## TiC (Fm-3m), Ir on C's site
r2SCAN meta-GGA results
QTAIM atomic charge q(Ir): -1.04 e
μ(Ir): 0 Bohr magnetons
relaxation volume: 16.5 Å3
shortest Ir-Ti interatomic distance: 2.24 Å
shortest Ir-C interatomic distance: 2.40 Å

## added Ir atom in a-Ga2O3, charge state 0, averaged over cells
r2SCAN meta-GGA results
remark: a learned potential made the glass; charge or spin leaves the guest in some cells
Bader charge on the iridium (Ir) atom before migration: 0.55 e
total magnetisation at the starting point of the migration path: 1 Bohr magnetons
shortest interatomic distance to Ir in the initial state of migration: 1.94 Å
E_strain(IS) of the amorphous host, migration: 5.30 eV